Crystal; Case; Functional; Remark; Result
gas-phase reaction TaCl5(OH2) → TaCl5 + H2O; -; PBE0-D3(BJ); not checked against measurements; "bond dissociation energy at 298 K (as an enthalpy) 66.0 kJ mol⁻¹; ΔrS(298 K, 1 bar) 129 J/(mol K)"
gas-phase reaction Si(NMe2) → Si + NMe2; -; PBE0-D3(BJ); not checked against measurements; "bond dissociation energy at 298 K (as an enthalpy) 378.8 kJ mol⁻¹; ΔrS(298 K, 1 bar) 145 J/(mol K)"
gas-phase reaction ZnCl(NMe2) → Zn(NMe2) + Cl; -; CCSD(T)//PBE0-D3(BJ); -; bond dissociation energy at 298 K (as an enthalpy) 448.9 kJ mol⁻¹
gas-phase reaction VO(OiPr)3 → V(OiPr)3 + O; -; ωB97M-V//PBE0-D3(BJ); "not checked against measurements; the functionals disagree widely"; "bond dissociation energy at 298 K (as an enthalpy) 567.6 kJ mol⁻¹; reaction Gibbs energy, Δ_rG, at T = 298 K and p = 1 bar 509 kJ mol⁻¹; reaction Gibbs energy, Δ_rG, at T = 500 K and p = 1 bar 471 kJ mol⁻¹; reaction Gibbs energy, Δ_rG, at T = 700 K and p = 1 bar 433 kJ mol⁻¹"
gas-phase reaction InH2I → InH2 + I; -; r²SCAN-D4//PBE0-D3(BJ); not checked against measurements; bond dissociation energy at 298 K (as an enthalpy) 292.6 kJ mol⁻¹
gas-phase reaction GaH2(CF3) → GaH2 + CF3; -; PBE0-D3(BJ); not checked against measurements; "bond dissociation energy at 298 K (as an enthalpy) 290.9 kJ mol⁻¹; ΔrS(298 K, 1 bar) 149 J/(mol K)"
gas-phase reaction GaCl2(hmds) → GaCl2 + hmds; hmds: bis(trimethylsilyl)amido; ωB97M-V//PBE0-D3(BJ); not checked against measurements; "bond dissociation energy at 298 K (as an enthalpy) 383.1 kJ mol⁻¹; reaction Gibbs energy, Δ_rG, at T = 298 K and p = 1 bar 321 kJ mol⁻¹; reaction Gibbs energy, Δ_rG, at T = 500 K and p = 1 bar 277 kJ mol⁻¹; reaction Gibbs energy, Δ_rG, at T = 700 K and p = 1 bar 233 kJ mol⁻¹"
gas-phase reaction TiF4(CO) → TiF4 + CO; -; PBE0-D3(BJ); not checked against measurements; "bond dissociation energy at 298 K (as an enthalpy) 11.8 kJ mol⁻¹; ΔrS(298 K, 1 bar) 117 J/(mol K)"